{"compound": "Cs2SnZn2Te4", "space_group": "P-1, no. 2", "system": "neutral V_Zn center, vs. pure elements, 27 atoms/cell", "method": "WC", "remark": "doubtful: it includes the strain energy of another functional's geometry", "energy of formation [eV]": 1.1}
{"compound": "YPdAs", "space_group": "P31m, no. 157", "system": "neutral V_As center (next to 3 Pd and 6 Y), vs. pure elements, 27 atoms/cell", "method": "MACE-MPA-0 (machine-learned potential)", "energy of formation [eV]": 3.2}
{"compound": "TiCoAl", "space_group": "Cmcm, no. 63", "system": "neutral V_Ti center, vs. pure elements, 36 atoms/cell", "method": "HSE", "remark": "doubtful: it includes the strain energy of another functional's geometry", "energy of formation [eV]": 2.9}
{"compound": "Nb5W2", "space_group": "I4/mmm, no. 139", "system": "neutral V_Nb center (site 1 of 3), W-rich case, periodic cell with 35 atoms", "method": "PET-OMAD-S (machine-learned potential)", "energy of formation [eV]": 2.8}
{"compound": "PtPdAgAl", "space_group": "P4mm", "system": "neutral Pd-on-Ag antisite, 32-atom cell, from the pure elements", "method": "GGA-PBEsol", "energy of formation [eV]": 0.1}
{"compound": "Pd5BiAs", "space_group": "P4/mmm", "system": "neutral As-on-Bi antisite, 28-atom cell, from the pure elements", "method": "LDA", "energy of formation [eV]": 0.3}
{"compound": "BaGa3Al4", "space_group": "P4/mmm", "system": "neutral H interstitial, 32-atom cell, from the pure elements", "method": "BEEF-vdW", "remark": "doubtful: it includes the strain energy of another functional's geometry", "energy of formation [eV]": 0.7}
{"compound": "Y4As3Te", "space_group": "Pmmm, no. 47", "system": "neutral V_Y center (site 2 of 3), vs. pure elements, 32 atoms/cell", "method": "PET-OMat-S (machine-learned potential)", "energy of formation [eV]": 3.3}
{"compound": "Hf2Ni9Sn", "space_group": "P4/mmm, no. 123", "system": "neutral V_Ni center (site 3 of 4), vs. pure elements, 48 atoms/cell", "method": "r²SCAN", "energy of formation [eV]": 1.8}
{"compound": "HfMoGa6", "space_group": "P4/mmm, no. 123", "system": "neutral Ga_Mo center, vs. pure elements, 32 atoms/cell", "method": "GGA-PBEsol", "energy of formation [eV]": 1.2}
{"compound": "Zr4AlC3", "space_group": "P6_3/mmc, no. 194", "system": "neutral V_C center (site 1 of 2), vs. pure elements, 48 atoms/cell", "method": "r²SCAN", "energy of formation [eV]": 2.0}
{"compound": "CsAgSiAs2", "space_group": "C2/m, no. 12", "system": "neutral V_As center, vs. pure elements, 30 atoms/cell", "method": "LDA", "remark": "doubtful: it includes the strain energy of another functional's geometry", "energy of formation [eV]": 2.0}